DFT results

crystal	symmetry	theory	average DOS within approximately ±0.4 eV of the Fermi level [states/eV per atom]
AsCa$_{2}$NZn	P4/mmm, tetragonal	r²SCAN	0.092
Ca-Zn-Pb compound Ca$_{5}$ZnPb$_{3}$	P6$_{3}$/mcm, hexagonal	r2SCAN+SOC	0.537